Simulation summary

rutile TiO2 (P42/mnm), Ga on Ti's site next to interstitial H, charge -1, spin 1/2, about C1 symmetry, nucleus: Ti with 6 O at 1.86 to 2.05 Å, 2.88 Å from the atom with the most spin / PBEsol on HSE06 geometries (remark: hardly checked against measurements for such a metal; much of the isotropic part may be the PAW potential's error; the orbital term is left out, and may be large) / isotropic ⁴⁷Ti hyperfine coupling a 3.11 MHz
tetragonal SrTiO3 (I4/mcm), Au on Ti's site, charge -2, spin 1/2, about C1 symmetry, nucleus: Ti with 6 O at 1.81 to 2.03 Å, 3.92 Å from the atom with the most spin / DD-PBE0 on HSE06 geometries (remark: hardly checked against measurements for such a metal; this charge is never the stable one; some of the distortion may be the host's own) / isotropic ⁴⁷Ti hyperfine coupling a -7.81 MHz / axial ⁴⁷Ti hyperfine coupling b (A∥ = a + 2b) -1.21 MHz